Computed values

polar o-phase of ZrO2 (Pca2_1) with Sn substituting 3.12% of the cations and 1.56% of the O sites left vacant without charge compensation, stress-free, one quasi-random Zr31SnO63 cell, single domain, axis 1 the long one and 3 along the polarization as counted from fluorite | HSE06 hybrid DFT (remark: not checked against measurements) | piezoelectric coefficient d33: -1.0 pm/V | piezoelectric coefficient d31: -4.6 pm/V | piezoelectric coefficient d32: -3.1 pm/V | piezoelectric coefficient d15: -4.8 pm/V | piezoelectric coefficient d24: 7.7 pm/V | effective piezoelectric coefficient d33,f of a clamped film along c: -3.14 pm/V
perovskite SrHfO3 with 1 La for Sr and 1 N for O in 8 formula units, lowest arrangement found, stress-free, space group Pm | r2SCAN+rVV10 (remark: not checked against measurements) | N-projected weight of the valence band edge: 0.43 | O-projected weight of the valence band edge: 0.39 | Hf-projected weight of the valence band edge: 0.15 | Hf contribution to the conduction band minimum: 0.77 | Sr contribution to the conduction band minimum: 0.08 | La contribution to the conduction band minimum: 0.07